formula, case, theory, harmonic wavenumber ν̃ [cm⁻¹], harmonic frequency calculated in the 64-atom host supercell with one k-point [cm⁻¹], harmonic LVM frequency with the defect's ¹⁶O replaced by ¹⁸O [cm⁻¹]
alpha-germanium, "(N(Ge) + O(i)) complex, at the measured lattice, charge +1, Cs symmetry, local vibrational mode: the highest of 5, an asymmetric Ge-O-Ge stretch", DFT (r2SCAN), 850, 856, 806